First-principles data

CuAg3Ge2S4Te2 (space group P1) / r2SCAN meta-GGA / reciprocal of the direction-averaged inverse hole effective mass: 0.214 m0 / frequency of the highest optical mode at Γ in the computed cell: 398.0 cm⁻¹ / mixing energy relative to Ag2GeS2Te and Cu2GeS2Te in the Imm2 structure: 0.599 meV/atom
Mg4SnSiO8 (space group F-43m) / DFT-LDA (remark: doubtful) / reciprocal of the direction-averaged inverse hole effective mass: 3.326 m0
HfPb2GeO8 (space group Cmm2) / vdW-DF-cx / reciprocal of the direction-averaged inverse hole effective mass: 1.776 m0
Cu2AlBSe4 (space group I-4) / vdW-DF3-opt1 / reciprocal of the direction-averaged inverse hole effective mass: 0.386 m0